We ran r²SCAN+rVV10 on TlCaPO4 (P21/m) and found that its formation energy relative to the convex hull is 55 meV per atom, its energy of cohesion is 5.35 eV/atom, its mass per unit volume is 5.12 g cm⁻³ and its ΔEf with SOC is -2.537 eV/atom. When TlNO2 (thallium nitrite) (#152) is calculated with HSE06, the calculated band-gap energy is 2.96 eV. When Rb2AgLuCl6 (Fm-3m) is calculated with HSE06, the calculated band-gap energy is 5.12 eV. We ran r²SCAN+rVV10 shifted to the HSE06 gap on double perovskite CuBiCs2Cl6 and found that its direct optical absorption coefficient α at λ = 589 nm is 0.00 per μm and its ideal PCE at 0.5 μm absorber thickness (direct transitions only) is 1.7 %. We ran r2SCAN on Ni14PtSn intermetallic (#38) and found that its formation enthalpy is 0.02 eV/atom. When CuCeBaSeS2 (#63) is calculated with r²SCAN+rVV10, the a-axis electron effective mass is 0.47 m₀, the me* along b is 1.1 m₀ and the electron effective mass along the c axis is 1.1 m₀. When the manganese cobalt silicide Mn3Co8Si5 (#221) is calculated with r2SCAN, the incompressibility is 238 GPa. We ran r²SCAN+rVV10 on Rb3ICl2 (#164) and found that its mean atomic volume is 39.1 Å3/atom.